DFT results

| Crystal | Case | Method | Remark | Longest Al-C bond length within the adsorbate [Å] | Longest C-C bond length within the adsorbate [Å] |
|---|---|---|---|---|---|
| Al(C2H5)3 adsorbed on Al-terminated γ-TiAl(110) precovered with 8.8 CH3 per nm² | 1.37 nm² cell | rev-vdW-DF2 | the surface itself rearranges; the layer has a lower arrangement that the search missed; the search may have missed a lower arrangement of the layer; may include a further rebuilding of the surface; the layer is metastable | 2.00 | 1.54 |